tetragonal ZrAgZnC₂ in I4̄m2, tetragonal by PET-OMAD-S (machine-learned potential) => lowest optical phonon frequency at Γ (imaginary shown as negative) 70.83 cm⁻¹
orthorhombic HfZrNb₂N₄ in Pmmm, orthorhombic, +2.25% biaxial strain in the (100) plane by PBE => a-axis length 3.114 Å, length of lattice vector b 4.595 Å, lattice constant c 6.507 Å, mass per unit volume 9.121 g/cm3, average nearest-neighbor distance ⟨dNN⟩ 2.243 Å, shortest Zr–neighbor distance in the first coordination shell 2.280 Å
monoclinic Si₅Ge₇ in Cm, monoclinic by MACE-MPA-0 (machine-learned potential) => formation enthalpy 0.01 eV atom⁻¹
cubic Ti₂Ni in Fd3̄m, cubic, -2.4% uniaxial strain along [001] by MEAM (force field) => total energy per atom referenced to zero strain 3.414 meV/atom, longitudinal stress in uniaxial tension (+) or compression (−) -2.970 GPa
TaNbC2 in P-3m1 by PBEsol => mass per unit volume 10.69 g/cm3, average nearest-neighbor distance ⟨dNN⟩ 2.258 Å, a-axis length 3.110 Å, lattice constant c 5.523 Å, average nearest-neighbor distance at the 6-coordinate Nb site 2.280 Å
orthorhombic Cd₃SeTe₂ in C222, orthorhombic, -1.5% biaxial strain in the (100) plane by MACE-MPA-0 (machine-learned potential) => total energy per atom referenced to zero strain 2.954 meV/atom, mean in-plane stress σ∥ (positive = tensile) -1.034 GPa
orthorhombic BaSrHf₂O₆ in Amm2, orthorhombic, +1% biaxial strain in the (001) plane by LDA => distance from strontium to the furthest atom in its first coordination sphere 2.921 Å, (001) out-of-plane strain -0.699 %
orthorhombic AgAu₂Sn in Pmm2, orthorhombic, +1.2% uniaxial strain along [010] by PET-OMat-S (machine-learned potential) => mean atomic volume 19.6 Å^3/atom
monoclinic ordered Ga₁.₅Al₀.₅O₃ in Cm, monoclinic, +3% uniaxial strain along [001], other dimensions held by PBEsol => conduction-band effective mass 0.26 mₑ
monoclinic RbTaO3 in C2/m by PBEsol (remark: doubtful) => conduction-band effective mass 2.80 mₑ
Pb3S2Se in Immm by optB88-vdW (remark: without LO-TO splitting) => top zone-centre optical mode 192 cm⁻¹
trigonal CoPtAl₂ in P3m1, trigonal by LDA => density of states N(E) averaged over approximately EF ± 0.4 eV 0.677 states/eV per atom, spin polarization ratio near the Fermi energy -26.17 %, maximum atom-resolved spin moment 1.723 μ_B